Computed values

r2SCAN+rVV10 shifted to the HSE06 gap run on trigonal MgRuCl6 (space group P-31m) finished: calculated optical absorption onset relative to E_g = 0.03 eV, absorption threshold for vertical transitions at α = 10 μm⁻¹ = 2.91 eV, α at 589 nm (direct transitions only) = 3.4 per μm, limiting efficiency of a 0.5-micrometre-thick solar cell based on the direct absorption spectrum = 16.6 %
r2SCAN shifted to the HSE06 gap + spin-orbit coupling run on orthorhombic LaBiSe3 (space group Pnma) finished: calculated optical absorption onset relative to E_g = 0.04 eV, absorption threshold for vertical transitions at α = 10 μm⁻¹ = 1.74 eV, α at 589 nm (direct transitions only) = 23 per μm, limiting efficiency of a 0.5-micrometre-thick solar cell based on the direct absorption spectrum = 31.7 %
r2SCAN+rVV10 shifted to the HSE06 gap run on tetragonal Na2SrUTe4 (space group I-4m2) finished: calculated optical absorption onset relative to E_g = 0.01 eV, absorption threshold for vertical transitions at α = 10 μm⁻¹ = 2.06 eV, α at 589 nm (direct transitions only) = 15 per μm, limiting efficiency of a 0.5-micrometre-thick solar cell based on the direct absorption spectrum = 31.3 %
r2SCAN+rVV10 shifted to the HSE06 gap run on monoclinic Cs2CrRhS4 (space group C2/c) finished: calculated optical absorption onset relative to E_g = 0.02 eV, absorption threshold for vertical transitions at α = 10 μm⁻¹ = 1.21 eV, limiting efficiency of a 0.5-micrometre-thick solar cell based on the direct absorption spectrum = 30.6 %
r2SCAN shifted to the HSE06 gap + spin-orbit coupling run on rhombohedral Pb2SeI2 (space group R-3m) finished: calculated optical absorption onset relative to E_g = 0.11 eV, absorption threshold for vertical transitions at α = 10 μm⁻¹ = 2.08 eV, α at 589 nm (direct transitions only) = 12 per μm, limiting efficiency of a 0.5-micrometre-thick solar cell based on the direct absorption spectrum = 29.1 %
r2SCAN+rVV10 shifted to the HSE06 gap run on LiTlReBr6 (space group P-31c) finished: calculated optical absorption onset relative to E_g = 0.09 eV, absorption threshold for vertical transitions at α = 10 μm⁻¹ = 2.74 eV, α at 589 nm (direct transitions only) = 0.00 per μm, limiting efficiency of a 0.5-micrometre-thick solar cell based on the direct absorption spectrum = 10.9 %
r2SCAN+rVV10 shifted to the HSE06 gap run on triclinic C12H17N3O3 (space group P-1) finished: calculated optical absorption onset relative to E_g = 0.02 eV, absorption threshold for vertical transitions at α = 10 μm⁻¹ = 2.82 eV, α at 589 nm (direct transitions only) = 0.00 per μm, limiting efficiency of a 0.5-micrometre-thick solar cell based on the direct absorption spectrum = 5.6 %
r2SCAN shifted to the HSE06 gap run on monoclinic Li3Dy2TmSe6 (space group C2/m) (remark: 4f levels left out) finished: calculated optical absorption onset relative to E_g = 1.17 eV, absorption threshold for vertical transitions at α = 10 μm⁻¹ = 3.61 eV, α at 589 nm (direct transitions only) = 0.00 per μm, limiting efficiency of a 0.5-micrometre-thick solar cell based on the direct absorption spectrum = 0.7 %
r2SCAN+rVV10 shifted to the HSE06 gap run on monoclinic Ba4PdBi2Sb2 (space group C2/m) finished: calculated optical absorption onset relative to E_g = 0.58 eV, absorption threshold for vertical transitions at α = 10 μm⁻¹ = 1.33 eV, α at 589 nm (direct transitions only) = 28 per μm, limiting efficiency of a 0.5-micrometre-thick solar cell based on the direct absorption spectrum = 8.9 %
r2SCAN shifted to the HSE06 gap run on monoclinic Ga2SeS2 (space group Cc) finished: calculated optical absorption onset relative to E_g = 0.14 eV, absorption threshold for vertical transitions at α = 10 μm⁻¹ = 3.74 eV, α at 589 nm (direct transitions only) = 0.00 per μm, limiting efficiency of a 0.5-micrometre-thick solar cell based on the direct absorption spectrum = 6.3 %
r2SCAN+rVV10 shifted to the HSE06 gap run on monoclinic Sb2AsP (space group Cm) finished: calculated optical absorption onset relative to E_g = 0.22 eV, absorption threshold for vertical transitions at α = 10 μm⁻¹ = 1.58 eV, α at 589 nm (direct transitions only) = 27 per μm, limiting efficiency of a 0.5-micrometre-thick solar cell based on the direct absorption spectrum = 8.2 %
r2SCAN shifted to the HSE06 gap run on AgBiOS (space group Pcca) finished: calculated optical absorption onset relative to E_g = 0.58 eV, absorption threshold for vertical transitions at α = 10 μm⁻¹ = 2.95 eV, α at 589 nm (direct transitions only) = 0.00 per μm, limiting efficiency of a 0.5-micrometre-thick solar cell based on the direct absorption spectrum = 8.3 %
r2SCAN+rVV10 shifted to the HSE06 gap run on tetragonal FrGdTe4 (space group P4/nbm) finished: calculated optical absorption onset relative to E_g = 0.96 eV, absorption threshold for vertical transitions at α = 10 μm⁻¹ = 1.89 eV, α at 589 nm (direct transitions only) = 15 per μm, limiting efficiency of a 0.5-micrometre-thick solar cell based on the direct absorption spectrum = 11.7 %
r2SCAN shifted to the HSE06 gap run on tetragonal Hf2FePdSb2 (space group I-42d) finished: calculated optical absorption onset relative to E_g = 0.68 eV, absorption threshold for vertical transitions at α = 10 μm⁻¹ = 2.05 eV, α at 589 nm (direct transitions only) = 15 per μm, limiting efficiency of a 0.5-micrometre-thick solar cell based on the direct absorption spectrum = 15.0 %
r2SCAN+rVV10 shifted to the HSE06 gap run on Ga2TeSeS (space group Cc) finished: calculated optical absorption onset relative to E_g = 0.16 eV, absorption threshold for vertical transitions at α = 10 μm⁻¹ = 2.79 eV, α at 589 nm (direct transitions only) = 0.97 per μm, limiting efficiency of a 0.5-micrometre-thick solar cell based on the direct absorption spectrum = 19.7 %
r2SCAN+rVV10 shifted to the HSE06 gap run on Ba5InTe6 (space group C2/m) finished: calculated optical absorption onset relative to E_g = 0.06 eV, absorption threshold for vertical transitions at α = 10 μm⁻¹ = 0.54 eV, α at 589 nm (direct transitions only) = 4.8 per μm, limiting efficiency of a 0.5-micrometre-thick solar cell based on the direct absorption spectrum = 8.6 %